Simulation summary

Crystal; Space group; Case; Method; Volume [Å³ per atom]
Be1 Mg1 P4 Sn2; I-42m; -; HSE06; 22.1
B4 Ga1 P4 Sb1; Imm2; -; HSE12s; 14.3
Ga5 Sc4 Si3; Cm; -; PET-OMAD-S (machine-learned potential); 17.1
Ba1 La2 Ru1; R3m; -; PBEsol; 36.3
As1 Bi1 Sb2 Sc4; P2/m; (001) plane strained biaxially by -2.4%; PBEsol; 23.1
ordered Mg0.5Zn0.5Te; Pmc21; (100) plane strained biaxially by -1.2%; OFR2; 29.9
Al1 O4 V1; Fd-3m; -; HSE06; 10.8
Au1 S2 Y1; R-3m; -; PET-OMat-S (machine-learned potential); 27.2